Simulation summary

Crystal	Symmetry	Case	Method	Result
Ni3MnO6	R3	double counting: following, bands: r2scan, kelvin: 600, wavelength: 633	r2SCAN+DMFT at 600 K with no U on the anions	DMFT reflectance at 633 nm 30 %; absorption coefficient at a wavelength of 633 nm from dynamical mean-field theory 24.6 per μm; photon energy at which an insulator's DMFT absorption coefficient reaches 5 μm⁻¹ 0.7 eV; share of incident solar energy absorbed by a 200 nm thin film in DMFT 93 %
Ni7O8	Fm-3m	double counting: following, bands: r2scan, kelvin: 600, wavelength: 633	r2SCAN+DMFT at 600 K with no U on the anions	DMFT reflectance at 633 nm 17 %; absorption coefficient at a wavelength of 633 nm from dynamical mean-field theory 8.4 per μm; photon energy at which an insulator's DMFT absorption coefficient reaches 5 μm⁻¹ 1.4 eV; fraction of incident solar energy absorbed by the 200 nm insulating layer in DMFT 71 %
VO	P63/mmc	double counting: following, bands: r2scan, kelvin: 600, wavelength: 633	r2SCAN+DMFT at 600 K with no U on the anions	DMFT reflectance at 633 nm 25 %; absorption coefficient at a wavelength of 633 nm from dynamical mean-field theory 15.4 per μm; photon energy at which an insulator's DMFT absorption coefficient reaches 5 μm⁻¹ 1.0 eV; share of incident solar energy absorbed by a 200 nm thin film in DMFT 78 %
CoIr2SeS3	R-3m	double counting: following, bands: r2scan, kelvin: 600, wavelength: 633	r2SCAN+DMFT at 600 K with no U on the anions	DMFT reflectance at 633 nm 36 %; absorption coefficient at a wavelength of 633 nm from dynamical mean-field theory 21.0 per μm; photon energy at which an insulator's DMFT absorption coefficient reaches 5 μm⁻¹ 1.1 eV; fraction of incident solar energy absorbed by the 200 nm insulating layer in DMFT 80 %
VSbO4	I41md	double counting: following, bands: r2scan, kelvin: 600, wavelength: 633	r2SCAN+DMFT at 600 K with no U on the anions	DMFT reflectance at 633 nm 15 %; absorption coefficient at a wavelength of 633 nm from dynamical mean-field theory 5.2 per μm; photon energy at which an insulator's DMFT absorption coefficient reaches 5 μm⁻¹ 1.3 eV; fraction of incident solar energy absorbed by the 200 nm insulating layer in DMFT 59 %
inverse trirutile V2WO6	-	double counting: following, bands: r2scan, kelvin: 600, wavelength: 633	r2SCAN+DMFT at 600 K with no U on the anions	DMFT reflectance at 633 nm 19 %; absorption coefficient at a wavelength of 633 nm from dynamical mean-field theory 11.1 per μm; photon energy at which an insulator's DMFT absorption coefficient reaches 5 μm⁻¹ 0.6 eV; share of incident solar energy absorbed by a 200 nm thin film in DMFT 86 %
NbVO4	P-421m	double counting: following, bands: r2scan, kelvin: 600, wavelength: 633	r2SCAN+DMFT at 600 K with no U on the anions	DMFT reflectance at 633 nm 20 %; absorption coefficient at a wavelength of 633 nm from dynamical mean-field theory 7.4 per μm
CrVWO6	P42nm	double counting: following, bands: r2scan, kelvin: 600, wavelength: 633	r2SCAN+DMFT at 600 K with no U on the anions	DMFT reflectance at 633 nm 22 %; absorption coefficient at a wavelength of 633 nm from dynamical mean-field theory 12.9 per μm; photon energy at which an insulator's DMFT absorption coefficient reaches 5 μm⁻¹ 1.2 eV; fraction of incident solar energy absorbed by the 200 nm insulating layer in DMFT 78 %